orthorhombic Cu3MoO5(SO4) in Pnma, #62; r²SCAN+U; largest local spin moment inside an integration sphere 0.74 Bohr magnetons; average spin splitting within 1 eV below the valence band maximum 0.007 eV; avg. spin splitting (CBM to CBM + 1 eV) 0.006 eV; altermagnetic stabilisation energy, min E_other − min E_AM 0.1 meV per magnetic atom
V2CrGa2 in C2/m; r²SCAN; largest local spin moment inside an integration sphere 2.60 Bohr magnetons